Calculated properties

Within r²SCAN, Ca$_3$Ag$_2$Ga in P4/mmm, no. 123 (under biaxial strain of +1% in the (100) plane) is found to have a lattice constant c of 11.48 Å, a density of 4.470 g/cm³, a mean distance to the nearest neighbour of 3.194 Å, a shortest distance from Ag to its first shell of neighbours of 3.204 Å, a longest distance from Ag to its first shell of neighbours of 3.206 Å and a strain normal to the (100) plane of -0.571 %.
Within r²SCAN, VTaSiC$_3$ in P3m1, no. 156 (+1% uniaxial strain parallel to [1-100]) is found to have a lattice constant c of 8.133 Å, a density of 6.804 g/cm³, a mean distance to the nearest neighbour of 1.946 Å, a shortest distance from Si to its first shell of neighbours of 1.916 Å, a longest distance from Si to its first shell of neighbours of 1.941 Å and a mean transverse strain of -0.235 %.